* CsCl-type MgRh (Pm-3m, #221): r2SCAN free-carrier plasma energy averaged over all directions 7.217 eV, (ρλ)_avg over directions 7.705 10⁻¹⁶ Ω m²